When the reaction Al(CH3CH(CH2)CH3)2(hfac)* → Al(CH3CH(CH2)CH3)(hfac)* + CH3CH(CH2)CH3* on Al/Cu-terminated θ-CuAl2(101) (hfac: hexafluoroacetylacetonate) is calculated with optB88-vdW//rev-vdW-DF2 (remark: the same calculation in rev-vdW-DF2 missed its lab check; the barrier may be far too high, as the top wasn't joined to the reactant; no saddle, as the path falls straight to the products; further bonds break past the saddle), the highest energy on the proposed pathway, relative to the vapour-phase reactant is -1.78 eV.

We ran HSE06 on r²SCAN geometries on a Ga atom (bonded to 5 O; 3.79 Å from the defect) at interstitial H (charge +1; as a hydroxyl; nearest metals Ga at 2.4 Å, Zn at 2.6 Å, Ga at 2.6 Å, Zn at 3.1 Å and Ga at 3.1 Å) in a-GaZnO (Ga:Zn = 5:1) (remark: such values missed their lab check; a learned potential made the glass; includes a lasting rearrangement of the glass) and found that its nuclear quadrupole coupling constant C_Q of ⁷¹Ga is 7.1 MHz.

When an In atom (neighbours O at 2.04, 2.14, 2.15 and 2.23 Å; H at 1.81 Å; nearest metal Zn at 3.10 Å; 1.81 Å from the defect) at an O vacancy holding one H (charge -1; as H on metal; the missing O was bonded to 3 In and 1 Ga; nearest metals In at 2.2 Å, In at 2.6 Å, Ga at 2.7 Å, In at 2.8 Å and In at 3.3 Å) in amorphous mixed oxide of indium, gallium and zinc in the atomic proportions 5:1:6 is calculated with r²SCAN ΔSCF (remark: not checked against measurements; a learned potential made the glass; it may ionize in a larger cell; metals trap two of the electrons, and in HSE06 such forms are almost never as stable as charge +1; without the cell's charged background, about 0.2 eV higher per unit of positive charge), the In 3d core-level binding energy shift relative to the In average in the defect-free film is -0.23 eV.

We ran HISS on an H interstitial near where Al2O3 meets the (110) face of In0.5Ga0.5As (0.3 Å into the amorphous Al2O3 from interface 2, the lower (110) face of In0.5Ga0.5As against Al2O3, bonded to 1 As at charge +1, bonded to 1 Al + 1 Ga at charge -1, Fermi level at the VBM of In0.5Ga0.5As, against H2 molecules) (remark: one site in one model; includes a wider rearrangement of the stack; not checked against measurements) and found that its defect formation energy in charge state -1 is 0.81 eV.

When Fe incorporated on the Zn sublattice (Fe_Zn) in Zn4SeS3 (P-43m) (ordered phase of the alloy) is calculated with r²SCAN with HSE06 band edges (remark: less sure for a partly filled d or f shell; the host's gap may be too narrow; this method missed its lab check), the (+1/0) thermodynamic transition level above the valence band edge is 0.99 eV, the (+1/0) thermodynamic transition level below the conduction band edge is 2.05 eV, the (0/-1) thermodynamic transition level above the valence band edge is 2.71 eV and the (0/-1) thermodynamic transition level below the conduction band edge is 0.33 eV.

When the aqueous cleavage of the B-O bond of B(OH)2-OSi(OH)3 (a cluster model of borosilicate glass) by H3PO4 (4 further explicit waters, etchant at 1 mol/L, associative path) is calculated with PBE0-D3(BJ)/SMD//B3LYP-D4 (remark: this method missed its lab check), the Gibbs free energy of the reactant complex relative to the separated reactants at 25 °C is 7.8 kJ/mol, the Gibbs free energy change at 25 °C from the separated reactants to transition state 1 (B-O bond-forming step) is 34.3 kJ/mol, the relative free energy ΔG of the adduct IM1 at 25 °C (separated reactants taken as zero) is 23.2 kJ/mol, the ΔG of TS2 vs. separated reactants (H transfer, 25 °C) is 43.7 kJ/mol, the free energy of intermediate 2 (an adduct) with respect to the isolated reactants at 25 °C is 41.9 kJ/mol and the ΔG(TS3, B–O cleavage) vs. separated reactants at 25 °C is 51.6 kJ/mol.

We ran DFT-r2SCAN on a Ga dangling bond (backed by three N) with added OH near the interface of HfO2 on GaN(0001) (at a depth of 0.7 Å in GaN, measured from interface 1 between its Ga face (0001) and HfO2) (remark: one site in one model; the site was built around H, so may be tight; a lower structure may be missing; the passivant also bonds to other atoms; its depth differs with its charge; not checked against measurements) and found that its passivation ΔE referenced to molecular O2 and H2, midgap Fermi level of GaN, negative if exothermic is -3.48 eV and its passivation energy ΔE_pass with H2O as precursor and 1/2 H2 as by-product (negative = exothermic), E_F at midgap of GaN is -1.00 eV.

We ran LAK on r²SCAN geometries on an H on metal at an O vacancy holding two H (charge 0) in a-InZnO (In:Zn = 1:3) (remark: such values missed their lab check, which had only other elements; a learned potential made the glass; some sites include a lasting rearrangement of the glass) and found that its absolute ²H quadrupole coupling constant C_Q, averaged over 14 sites is 0.062 MHz, its smallest ²H NMR quadrupolar coupling magnitude C_Q in a set of 14 sites is 0.031 MHz, its ²H C_Q magnitude (max. of 14 sites) is 0.078 MHz, its ²H C_Q magnitude std. dev. (1σ, 14 sites) is 0.014 MHz, its mean ²H abs(C_Q), 4 sites bonded to 1 In and 1 Zn is 0.068 MHz and its mean abs(C_Q) of ²H over 6 sites coordinated by 2 Zn is 0.059 MHz.

When an ordered monolayer of the sulfonic acid C4H10O3S (R-SO3H → RSO3* + ½ H2, R = butyl) on clean Pt(111) (packing density 5 molecules/nm², 1 per supercell) is calculated with rev-vdW-DF2 (remark: not checked against measurements; includes a rearrangement of the surface), the per-molecule reaction energy ΔE_r (from the uncoated surface and gaseous reactant, ΔE_r < 0 favorable) is -0.66 eV and the monolayer formation energy per unit area from the uncoated surface and the gas (negative if favourable) is -3.3 eV/nm².

We ran r²SCAN+rVV10 on an isolated Ge adatom on single-layer WS2 and found that its nearest-neighbor S distance at the saddle point of the minimum-barrier hop is 2.54 Å, its height h at the TS of the most favorable hop, above the top atom of the clean surface is 2.05 Å, its Bader charge at the transition state of the lowest-barrier hop is 0.40 e and its absolute Hirshfeld spin moment of the adatom at the saddle point of the easiest hop is 1.06 μ_B.

We ran DFT-HSE06 on interstitial Si inside the layer of free-standing monolayer WSi2N4 (remark: the same atoms are lower as another defect; such sites, shapes and spins missed their lab check) and found that its total spin magnetisation (q = +2) is 0.0 μ_B, its total spin magnetisation (q = +1) is 1 μ_B, its total spin magnetisation (q = 0) is 2 μ_B and its total spin magnetisation (q = -1) is 1 μ_B.

When a Si vacancy near the interface in a HfO2/SiO2/Si0.75Ge0.25(001) stack, Si0.75Ge0.25 strained to Si (3.1 Å below interface 1 on the Si0.75Ge0.25 side, top SiO2/Si0.75Ge0.25(001) interface) is calculated with HISS (remark: one site in one model; a metastable level in HSE06; a nearby site is lower; a lower state of another sort isn't counted; the same calculation in HSE06 missed its lab check), the thermodynamic charge transition level ε(0/-1) referenced to the Si0.75Ge0.25 valence band maximum is 0.46 eV.